First-principles data

BiSb (Pmma) by r2SCAN+rVV10 → interband imaginary permittivity ε″ at 0.5 eV 120, interband imaginary permittivity ε″ at 0.75 eV 84, interband imaginary permittivity ε″ at 1 eV 68, interband imaginary permittivity ε″ at 1.25 eV 50, interband imaginary permittivity ε″ at 1.5 eV 46, interband imaginary permittivity ε″ at 2 eV 43
NaAuP (C2/m) by r2SCAN meta-GGA → dNN(P–P) 2.25 Å, minimum gold–phosphorus bond distance d_min 2.39 Å, minimum sodium–phosphorus bond distance d_min 2.85 Å
Y3RhPtIn3Ge (P-6) by r2SCAN meta-GGA → atomic volume 21.8 Å^3/atom
Sc5Au6Al (Immm) by r2SCAN meta-GGA → real part of the dielectric constant at a wavelength of 633 nm -2.5, imaginary part of the relative permittivity at 633 nm 9.8